Computed values

Compound & Symmetry & Method & Formation energy [eV per atom] \\
\hline
LiTaO$_{2}$ & R3m & LDA & -2.70 \\